Calculated properties

Task: estimate the r²SCAN result for an In atom (bonded to 6 O; to 5 O without the defect; 3.38 Å from the defect) at an O vacancy holding one H (charge +1; as H on metal; the missing O was bonded to 3 In and 1 Ga; nearest metals Ga at 1.7 Å, In at 2.2 Å, In at 2.5 Å, Ga at 3.3 Å and In at 3.4 Å) in amorphous In-Ga oxide (In:Ga = 3:1) (remark: such values missed their lab check, which had only other elements; a learned potential made the glass).
Answer: ¹¹⁵In quadrupolar coupling constant C_Q -243 MHz and EFG asymmetry parameter η 0.81

Q: What does PBE0-D3(BJ) give for the gas-phase reaction Zn(OEt)2 → Zn(OH)(OEt) + C2H4 (remark: not checked against measurements)?
A: The one-step enthalpic barrier at 298 K is 244.1 kJ/mol and the ΔS‡ (298 K, 1 bar), one step is 11 J/(mol K).

Q: What does HSE06 ΔSCF on r2SCAN+rVV10 geometries give for a Hf atom (in C2H6HfO2; bonded to 2 O, and to 3 O of the surface) of the adsorbed product of the step O-H* + O-Hf(OMe)3* → (O)2Hf(OMe)2* + MeOH (earlier: Hf(OMe)4 monomer binds at O-H and loses OMe as MeOH) on a-SiO2 functionalized with OH at 4.1 groups/nm² (adsorbate coverage of 0.69 per nm²) (remark: its lab check passed, but had no case like this; one small patch, and a learned potential made the glass; the surface is metastable, as it has a lower form; its calibration, in a metal, may not carry over; the product may have lower forms; less sure for a transition metal in a compound)?
A: The Hf 4f7/2 binding energy (referenced to the vacuum level of the adsorbate-free surface, calibrated to one measured line) is 22.52 eV.

Q: What does LAK ΔSCF on r2SCAN geometries give for an In atom (with a share of the trapped electrons; neighbours O at 2.11, 2.13, 2.21 and 2.25 Å; nearest metal Zn at 2.74 Å; 2.8 Å from the defect) at interstitial H (charge -1; as a hydroxyl; nearest metals Zn at 2.3 Å, Ga at 2.5 Å, Zn at 2.6 Å, In at 2.8 Å and Zn at 2.9 Å) in amorphous In-Ga-Zn oxide (In:Ga:Zn = 4:2:3) (remark: not checked against measurements; a learned potential made the glass; it may ionize in a larger cell; metals trap two of the electrons, and in HSE06 such forms are almost never as stable as charge +1; includes a lasting rearrangement of the glass; without the cell's charged background, about 0.2 eV higher per unit of positive charge)?
A: The In 3d core-level binding energy shift relative to the In average in the defect-free film is -1.06 eV.

Task: estimate the ωB97M-V//ωB97X-D3(BJ) result for gaseous SiH3SiHSiH2SiH3 (remark: not checked against measurements).
Answer: adiabatic IE 6.58 eV

Q: What does transition-state theory on HSE06-D3(BJ)//r2SCAN+rVV10 with a ωB97M-V cluster correction give for the etch step (*Si)GeHF2 + HF(g) → *SiH + GeHF3(g) (HF breaking the last Ge-Si back bond) on Si(111), with one H on each top Si atom (1.15 nm² cell) (remark: r2SCAN+rVV10 missed its lab check on barriers)?
A: The common logarithm of the rate in s⁻¹ per empty site for crossing the barrier from the gas at 1 Torr and 25 °C is -26.3, the common logarithm of the rate in s⁻¹ per empty site for crossing the barrier from the gas at 1 Torr and 250 °C is -14.0, the common logarithm of the rate in s⁻¹ per empty site for crossing the barrier from the gas at 1 Torr and 600 °C is -7.3, the log₁₀[k(25 °C)/s⁻¹] for reaction from the adsorbed complex is -21.6, the log₁₀[k(250 °C)/s⁻¹] for reaction from the adsorbed complex is -7.3 and the log₁₀[k(600 °C)/s⁻¹] for reaction from the adsorbed complex is 0.3.

Task: estimate the r2SCAN + harmonic transition-state theory result for near-interface oxygen vacancy in a-Al2O3/a-InGa3Zn2O8 (0.7 Å into the amorphous Al2O3 from interface 1, total charge +1, reaction: H in the O vacancy → the vacancy + H on a nearby anion) (remark: one path at one site in one model; only H's modes are counted; no tunnelling; not checked against measurements).
Answer: ratio of forward rate constants for H and D, k_f(H)/k_f(D), at 125 °C 2.1, ratio of forward rate constants for H and D, k_f(H)/k_f(D), at 400 °C 1.7, ratio of reverse rate constants for H and D, k_r(H)/k_r(D), at 125 °C 4.3 and ratio of reverse rate constants for H and D, k_r(H)/k_r(D), at 400 °C 2.5

Q: What does r2SCAN+rVV10 give for t-phase Hf0.5Zr0.5O2 (space group P42/nmc) with 12.5 cation% Ti (epitaxially strained to the (001) plane of the polar phase at +2% biaxial strain, in its own lowest-energy orientation, single Hf14Zr14Ti4O64 SQS) (remark: the tetragonal cell is distorted, and is tetragonal only on average)?
A: The volume per cation is 34.02 Å³ and the σ_in-plane, mean (+ tensile, − compressive) is 3.2 GPa.

Task: estimate the HSE06-D3//r2SCAN+rVV10 result for pyridine adsorbed on bare monoclinic WO3(001) (coverage 0.92 per nm², intact).
Answer: E_slab+ads − E_slab − E_ads,free -1.44 eV

Q: What does RPBE give for substitutional Fe in silver (Ag) (space group Fm-3m) (remark: a doubtful electronic state; the same calculation in PBEsol missed its lab check)?
A: The isotropic elastic dipole (positive for lattice expansion) is -2.2 eV.

Task: estimate the RPA@PBEsol//r2SCAN+rVV10 result for SiMe3(NMe2) adsorbed on bare cubic TaN(100), distorted (molecularly adsorbed at 0.65 per nm²) (remark: not checked against measurements; the thin slab distorts; the surface is metastable, as it has a lower form; at best metastable, as a reacted form is lower in r2SCAN+rVV10).
Answer: E_slab+ads − E_slab − E_ads,free -1.07 eV

Task: estimate the r²SCAN result for 3C-SiC (F-43m) with Bi on 1.56% of the Si sites (7.6×10²⁰ cm⁻³) (periodic array of neutral dopants, at the undoped r2SCAN lattice) (remark: the same calculation in HSE06 missed its lab check).
Answer: SOC-induced change in the optical effective mass (undoped host, rigid-band approximation, same electron concentration) 0.0 %

Task: estimate the r2SCAN ΔSCF on r2SCAN+rVV10 geometries result for a surface Ru atom (bonded to H and 9 Ru, and to Si of the adsorbate; 0.1 Å above the adsorbate-free surface's top heavy atom; one of 4 alike) beside reacted Si2H6 (split into H2Si2 (on Ru) and 4 × H (on Ru)) on bare Ru(0001) (coverage 0.99 per nm²) (remark: its lab check passed, but had no case like this; other products may be lower).
Answer: ruthenium 3d5/2 electron binding energy below the Fermi level after calibration against a single experimental peak 279.63 eV, XPS chemical shift of Ru 3d5/2 from the substrate component -0.37 eV, Ru 3d5/2 CLS in the initial-state approximation, relative to the substrate peak -0.37 eV and ΔBE_final(Ru 3d5/2) vs. substrate peak 0.00 eV

Task: estimate the B3LYP-D4/C-PCM with 12 explicit outer waters result for [Pb(NH2OH)2(H2O)4]2+ in water (octahedral, singlet, ligand bound by 1 O on N and 1 amine N, protonated at O on N and amine N; ligand, in any protonation state: hydroxylamine).
Answer: mean bond length from Pb to the ligand's O on N 2.518 Å, mean lead–amine nitrogen bond length 2.578 Å, average Pb–O distance to the coordinated water molecules 2.749 Å, number of H-bonds donated to outer-shell waters 8 and number of hydrogen bonds accepted from outer-sphere water molecules 5

Task: estimate the r2SCAN+rVV10 result for an O atom (bonded to H and C, and to Ga of the surface; donating an H bond to O) of intact adsorbed hexafluoroacetylacetone (enol) on pristine am-InGaZnO4 surface (adsorbate coverage of 0.86 per nm²) (remark: one small patch, and a learned potential made the glass; at best metastable, as a reacted form is lower; a bond of the surface opens).
Answer: internuclear distance of the oxygen-hydrogen bond 1.08 Å, internuclear distance of the oxygen-carbon bond 1.50 Å, O(adsorbate)-Ga(surface) bond distance 1.90 Å, H-to-acceptor separation in the H bond donated to oxygen 1.39 Å and height above the topmost non-hydrogen atom of the adsorbate-free surface -0.1 Å

Task: estimate the HSE06 result for a substitutional chlorine impurity (Cl_O) in amorphous In-Ga-Zn-O of composition In:Ga:Zn = 10:1:1 (on O site, pre-defect bond distances 1.86 Å to Ga and 2.18/2.24/2.28 Å to In, E_C − E_F = 0, w.r.t. ½Cl2 and ½O2) (remark: a learned potential made the glass; not checked against measurements; one site in one model; includes a lasting rearrangement of the glass).
Answer: E_form, charge state +1 1.68 eV

Task: estimate the ωB97M-V/SMD//B3LYP-D4 result for the third intermediate in the aqueous cleavage of the Si-O bond of Si(OH)2F-OSi(OH)3 (a cluster model of SiO2) by NH3 (3 further explicit waters, etchant at 1 mol/L, associative path; at this point: adduct).
Answer: bond order (Wiberg) of the Si–O linkage to the departing fragment 0.34, central Si atomic charge (IAO) 1.86 e, IAO atomic charge on the departing O atom -0.85 e and Wiberg bond index of the newly formed Si–N bond 0.44

Task: estimate the r2SCAN+rVV10 result for gadolinium-doped tetragonal ZrO2 (space group P42/nmc) with Gd on 6.25% of its cation sites and compensating vacancies on 1.56% of its O sites (epitaxially strained to the (001) plane of the polar phase at +3% biaxial strain, in its own lowest-energy orientation, single Zr30Gd2O63 SQS) (remark: not checked against measurements; the tetragonal cell is distorted, and is tetragonal only on average).
Answer: shortest pseudocubic lattice parameter 5.084 Å, pseudocubic lattice parameter b_pc, with a_pc ≤ b_pc ≤ c_pc 5.240 Å and max(a_pc, b_pc, c_pc) 5.435 Å

Q: What does DD-r2SCAN give for B on C's site next to interstitial H in 4H-SiC (space group P63mc) (in its lowest form at each charge) (remark: the pair may not be bound; not checked against measurements)?
A: The algebraically smallest eigenvalue of P_ij, the elastic dipole tensor, in the -2 charge state with E_F at the valence-band edge (positive if the crystal expands) is 7.0 eV, the middle principal elastic dipole moment at charge -2, Fermi level at VBM (sign convention: positive expands the crystal) is 9.5 eV and the P_1 in the -2 charge state for E_F = E_v (elastic dipole principal values ordered P_1 ≥ P_2 ≥ P_3, positive for dilatation of the crystal) is 20.7 eV.

Task: estimate the HSE06 result for the H–Sc complex (H_i–Sc_Hf) in monoclinic hafnium oxide (space group P21/c) (total magnetic moment 1 μB for q = -1 and 0 μB for q = -2) (remark: one charge is never the lowest (negative U); the pair isn't bound at some charges; such values missed their lab check).
Answer: relaxation energy in charge state -1, from the equilibrium geometry of charge state -2 1.82 eV

Q: What does RPBE on rescaled r2SCAN geometries give for a free-standing (10-10) slab, 1.12 nm thick, of molybdenum phosphide (MoP) (space group P-6m2) (8 atomic layers thick, inequivalent surfaces, P termination on top, current in the [0001] direction at 300 K) (remark: not checked against measurements)?
A: The Sharvin conductance per width G_Sh/W at a Fermi-level offset of -0.2 eV is 8.94 G₀/nm, the Sharvin conductance per width G_Sh/W at a Fermi-level offset of -0.1 eV is 7.76 G₀/nm, the Sharvin conductance per width G_Sh/W at a Fermi-level offset of +0.1 eV is 8.19 G₀/nm and the Sharvin conductance per width G_Sh/W at a Fermi-level offset of +0.2 eV is 7.26 G₀/nm.

Task: estimate the ωB97M-V//ωB97X-D3(BJ) result for the gas-phase dissociation BHMeCl⁺ → BHCl + CH3⁺ (remark: not checked against measurements).
Answer: fragmentation energy at 0 K 3.68 eV

Task: estimate the PBEsol + Boltzmann transport with a constant mean free path result for Hf2Pt3 (space group I4/mmm) (r2SCAN structure) (remark: the same calculation in r2SCAN missed its lab check; the lattice has imaginary phonons at 295 K in one or more functionals).
Answer: n_H(295 K) from the magnitude of the mean Hall coefficient 8.60 ×10²² cm⁻³ and Hall mobility per nm of mean free path at 295 K 0.548 cm2/V·s

Task: estimate the PBE0-D3(BJ)//ωB97X-D3(BJ) result for the gas-phase dissociative ionization e⁻ + AlMe(OAc) → Al(OAc) + CH3⁺ + 2 e⁻ (remark: not checked against measurements).
Answer: 0 K thermochemical limit for the reaction 11.96 eV